Calculated properties

We ran HSE on C_i near the SiO2/4H-SiC(1-100) interface (a-SiO2, 0.6 Å from interface 2, bonding 1 O + 1 Si (charge +2) / 3 Si (charge -2)) (remark: one site in one model; includes a wider rearrangement of the stack; this method missed its lab check; includes rebonding) and found that its vertical transition level for charge -1 to 0 above the VBM of 4H-SiC is 1.34 eV, its structural relaxation energy after vertical charging, q = -1 to q = 0 is 1.56 eV and its ΔQ = (Σ mi ΔR_i²)^½ between charge states 0 and -1 is 15.2 amu^½ Å.
We ran PBEsol on HSE06 geometries on magnesium-site lithium next to magnesium-site lithium in B1 magnesia (charge -1, spin 1/2, about C2v symmetry, nucleus: Mg with 6 O at 2.07 to 2.13 Å, 2.13 Å from the atom with the most spin, mean of 2 alike) (remark: HSE06, which gave the structure, may spread the hole too far) and found that its magnesium-25 quadrupole coupling constant eQV_zz/h is 1.22 MHz and its atomic spin population (Voronoi partitioning) is -0.003 electrons.
When the sodium interstitial next to a substitutional platinum dopant in diamond cubic elemental silicon (charge 0, spin 1/2, about C1 symmetry, nucleus: Si with 4 Si at 2.35 to 2.36 Å, 5.93 Å from the atom with the most spin) is calculated with HSE (remark: the ground state is unsure), the atomic spin population (Voronoi partitioning) is 0.028 electrons, the s-orbital spin population in the atom's PAW sphere is 0.003 electrons, the Np↑ − Np↓ in the atom's PAW sphere is 0.011 electrons and the d-orbital spin population in the atom's PAW sphere is 0.001 electrons.
We ran r²SCAN on an O atom (bonded to 1 In and 2 Ga; 3.74 Å from the defect) at an O vacancy holding one H (charge +1; as H on metal; the missing O was bonded to 1 In and 2 Ga; nearest metals Ga at 2.1 Å, In at 2.5 Å, Ga at 2.6 Å, Ga at 3.2 Å and Ga at 3.4 Å) in a-In–Ga–Zn–O with cation ratio In:Ga:Zn = 1:4:1 (remark: not checked against measurements; a learned potential made the glass; without the cell's charged background, about 0.2 eV higher per unit of positive charge; with the core hole its sign may differ) and found that its initial-state O 1s core-level binding energy shift relative to the O average in the defect-free film is 0.55 eV and its O 1s binding energy shift without final-state effects, relative to the same atom in the absence of the defect is 0.02 eV.